Computed values

Crystal & Space group & Functional & Result \\
\hline
TiP2S6 & Fdd2 & r²SCAN+rVV10 & formation energy -0.7 eV/atom \\
tetragonal Ti2CoZn2 & I4/mmm, tetragonal & DFT (r2SCAN) & log moment slope with log volume 1.72; hydrostatic bulk modulus 119 GPa \\